Calculated properties

At the RPBE//PBE0-D3(BJ) level, the gas-phase reaction Ti(N(CH3)2)4 → Ti(N(CH3)2)3 + N(CH3)2 (remark: not checked against measurements) shows an enthalpy of reaction at 298 K of 277.8 kJ/mol.
At the PBE0-D3(BJ)//ωB97X-D3(BJ) level, the vapor-phase conversion of SiH2I2 and SiH3N(CH3)2 into SiHI2N(CH3)2 and SiH4 by exchange of ligands (remark: not checked against measurements) shows a ΔH_rxn at 298 K of -29.2 kJ/mol.
According to PBE0-D3(BJ)//ωB97X-D3(BJ), HfF4 + N2H4 → Hf(NH2NH)F3 + HF (gas-phase protonolysis) (remark: the same calculation in ωB97M-V missed its lab check on transition metals' reaction enthalpies) has a ΔH_rxn at 298 K of 57.4 kJ/mol.
According to PBE0-D3(BJ)//ωB97X-D3(BJ), SiH(CH3)3 + HCl → SiCl(CH3)3 + H2 (gas-phase protonolysis) has a ΔH_rxn at 298 K of -101.6 kJ/mol.
According to PBE0-D3(BJ)//ωB97X-D3(BJ), the gas-phase reaction Hf(MeCp)2(CH3)2 + cyclo[CH2SiH2CH2SiH2] → Hf(CH2SiH2CH2SiH2CH3)(MeCp)2(CH3) (second reactant: a molecular model of a carbosilane ring of two Si; surface modeled: a low-k organosilicate) (remark: not checked against measurements) has a ΔH_rxn at 298 K of -109.6 kJ/mol.
At the ωB97M-V//PBE0-D3(BJ) level, the gas-phase reaction Al(CH3CH(CH3)O)Cl2 → AlCl2 + CH3CH(CH3)O (remark: not checked against measurements) shows an enthalpy of reaction at 298 K of 478.5 kJ/mol.
According to ωB97M(2)//PBE0-D3(BJ), the gas-phase reaction AlMe2(NHEt) → AlHMe2 + HN=CHMe (remark: not checked against measurements) has an enthalpy of reaction at 298 K of 184.5 kJ/mol.
At the PBE0-D3(BJ) level, the gas-phase reaction Y(vinyl)3 → YH(vinyl)2 + C2H2 (remark: not checked against measurements) shows an enthalpy of reaction at 298 K of 210.0 kJ/mol and a ΔS_rxn at 298 K and 1 bar of 137 J/(mol K).